* (1̄11)-oriented monoclinic HfO₂ with a hydroxylated surface holding 2.3 terminal OH, 2.3 bridged OH and 2.3 H₂O per square nanometre, Zn atom (in C2H5Zn; bonded to C, and to 3 O of the surface) of the adsorbed product of the step O-H* + ZnEt2 → O-ZnEt* + C2H6, coverage = 0.76/nm2: PBEsol ΔSCF on r²SCAN+rVV10 geometries (remark: its lab check passed, but had no case like this; its calibration, in a metal, may not carry over; the product may have lower forms) EB(Zn 2p3/2) (adsorbate-free surface E_vac = 0, calibrated to one experimental line) 1026.13 eV
* amorphous InGaZnO4 with 6.9 OH per nm², surface Zn atom (bonded to 4 O; 2.5 Å below the adsorbate-free surface's top heavy atom) beside the adsorbed product of the step O-AlEt2* + H2O → O-AlEt(OH)* + C2H6 (earlier: AlEt3 monomer binds at O-H and loses Et as C2H6), coverage 0.86 per nm²: PBEsol ΔSCF on r²SCAN+rVV10 geometries (remark: its lab check passed, but had no case like this; one small patch, and a learned potential made the glass; the surface is metastable, as it has a lower form; its calibration, in a metal, may not carry over; the product may have lower forms) EB(Zn 2p3/2) (adsorbate-free surface E_vac = 0, calibrated to one experimental line) 1025.91 eV
* fluorinated wurtzite ZnO(101̄0) with 11.9 F per nm², surface Zn atom (bonded to O and 2 F, and to 2 F of the adsorbate; 2.7 Å below the adsorbate-free surface's top heavy atom) beside reacted NF3 (split into NO (with O from the slab, with no bond to the surface) and 3 × F (on Zn)), coverage = 0.75/nm2: r²SCAN ΔSCF on r²SCAN+rVV10 geometries (remark: its lab check passed, but had no case like this; the surface is metastable, as it has a lower form; its calibration, in a metal, may not carry over; other products may be lower) EB(Zn 2p3/2) (adsorbate-free surface E_vac = 0, calibrated to one experimental line) 1028.76 eV
* hydroxylated (111) surface of bixbyite-type In₂O₃ with a bridging OH coverage of 3.4 nm⁻², Zn atom (in HOZn; bonded to O, and to 2 O of the surface) of the adsorbed product of the step O-ZnEt* + H2O → O-Zn(OH)* + C2H6 (earlier: ZnEt2 binds at O-H and loses Et as C2H6), coverage = 0.56/nm2: PBEsol ΔSCF on r²SCAN+rVV10 geometries (remark: its lab check passed, but had no case like this; its calibration, in a metal, may not carry over; the product may have lower forms) EB(Zn 2p3/2) (adsorbate-free surface E_vac = 0, calibrated to one experimental line) 1026.65 eV
* clean m-ZrO₂(1̄11), Zn atom (bonded to 3 O of the surface) of the adsorbed product of the step ZnEt* → Zn* + Et* (earlier: ZnEt2 dissociates at its bond to Et), coverage = 0.75/nm2: r²SCAN ΔSCF on r²SCAN+rVV10 geometries (remark: its lab check passed, but had no case like this; its calibration, in a metal, may not carry over; the product may have lower forms; less sure, as electrons probably drifted into a level that the hole pulls down) EB(Zn 2p3/2) (adsorbate-free surface E_vac = 0, calibrated to one experimental line) 1027.84 eV
* hydroxylated β-Ga2O3(010), with 5.8 terminal OH and 5.8 bridging OH per nm², Zn atom (in HOZn; bonded to O, and to 3 O of the surface) of the adsorbed product of the step O-ZnEt* + H2O → O-Zn(OH)* + C2H6 (earlier: ZnEt2 binds at O-H and loses Et as C2H6), coverage 0.73 per nm²: PBEsol ΔSCF on r²SCAN+rVV10 geometries (remark: its lab check passed, but had no case like this; its calibration, in a metal, may not carry over; the product may have lower forms) EB(Zn 2p3/2) (adsorbate-free surface E_vac = 0, calibrated to one experimental line) 1027.06 eV